a Ge dangling bond (backed by three Ge) with added NH2 near the interface of GeO2 on Ge(001), 0.8 Å into the Ge from interface 1 | HISS (remark: one site in one model; shallow levels aren't counted; a lower structure may be missing) | stable charge across the gap of Ge: 0.00 e
ZnO (zinc oxide), Na<sub>Zn</sub>–Ga<sub>Zn</sub> center, C1 geometry, q = 0 | r²SCAN (remark: the defect has a further local mode, which wasn't calculated) | mean distance from Na to 4 O neighbours (for the defect's Na): 2.182 Å | net spin moment: 0 μB